Sr2SnSi2 (P2/m) was studied in vdW-DF3-opt2, where its density of states within about 0.4 eV of the Fermi level equals 0.413 states/eV per atom.

Within DFT (PBEsol), cubic HfRuFeGe (F-43m) is found to have a density of states within about 0.4 eV of the Fermi level of 0.299 states/eV per atom and a highest zone-centre vibration of the computed cell of 249.0 cm⁻¹.

Within r2SCAN+SOC, Ti3NbPd8 (Immm) is found to have a density of states within about 0.4 eV of the Fermi level of 0.520 states/eV per atom.

Within r2SCAN meta-GGA, orthorhombic TiNb3Pd8 (Immm) is found to have a density of states within about 0.4 eV of the Fermi level of 0.526 states/eV per atom and a highest zone-centre vibration of the computed cell of 229.7 cm⁻¹.